DFT (PBEsol) run on fluorite-type SrCl2 (Fm-3m), (110) surface, 17.1 Å film finished: calculated lowest direct bandgap = 4.662 eV [experiment: bulk SrCl2 (Fm-3m): band gap 7.5 eV]
DFT (PBE) run on orthorhombic ZnGeN2, (0 1 0) slab, 9.6 Å thick finished: calculated lowest direct bandgap = 1.699 eV [experiment: bulk ZnGeN2 (Pna21): band gap 3.4 eV (direct)]
DFT-LDA run on HfSn2SSe5 (Cm), sheet, 2 layers (remark: doubtful: the gap is so narrow that the bands may be crossed or inverted) finished: calculated lowest direct bandgap = 0.449 eV
HSE03 run on Cu2O (Pn-3m, #224), (1 1 1) slab, 9.8 Å thick finished: calculated lowest direct bandgap = 1.636 eV [experiment: bulk Cu2O (cuprite, Pn-3m): band gap 2.06 eV]
GLLB-SC run on ordered WS1.5Se0.5 (Pm, #6), isolated sheet, layer number N = 1 finished: calculated lowest direct bandgap = 2.474 eV
GLLB-SC run on wurtzite ZnO (P63mc), (10-10) surface, 11.4 Å film finished: calculated lowest direct bandgap = 2.449 eV [experiment: bulk ZnO (adamantine, P63mc): band gap 3.3 eV (300 K)]
HSE06 hybrid DFT run on diamond cubic Si (Fd-3m, #227), (0 0 1) slab, H-terminated 12.2 Å slab finished: calculated lowest direct bandgap = 1.756 eV [experiment: bulk Si (diamond, Fd-3m): smallest direct gap 3.4 eV (approximate)]
r²SCAN+D3(BJ) run on GeAsSe (Pnna, #52) finished: calculated lowest direct bandgap = 1.968 eV
DFT (PBEsol) run on vacancy-ordered double perovskite Cs2SnCl6 (Fm-3m, #225), (1 1 1) slab, 17.9 Å thick finished: calculated lowest direct bandgap = 2.723 eV [experiment: bulk Cs2SnCl6 (vacancy-ordered double perovskite, Fm-3m): band gap 3.9 eV]
HSE06@PBE run on orthorhombic CaCl2 (Pnnm), (010) surface, 12.8 Å film finished: calculated lowest direct bandgap = 6.790 eV [experiment: bulk CaCl2 (Pnnm): band gap 10.5 eV (single crystal, XPS and quantum yield)]
DFT (PBE) run on ordered Ga0.75Al0.25As (Cm, #8), (0 1 0) slab, 10.2 Å thick finished: calculated lowest direct bandgap = 0.977 eV [experiment: Ga0.75Al0.25As (alloy, F-43m): band gap 1.81 eV (film, 300 K, direct, reflectivity)]
HSE06 hybrid DFT run on 4H-Ge, (0001) slab, H-terminated 19.7 Å slab finished: calculated lowest direct bandgap = 0.798 eV